Formula  Space group  Method  Remark  E_mix (ref. YGa2AlN4 and YGa2ScN4, both P3m1) [meV per atom]
Y2Ga4ScAlN8  P3m1  PBEsol  doubtful: the cell and its end members may not have kept one structure  5.601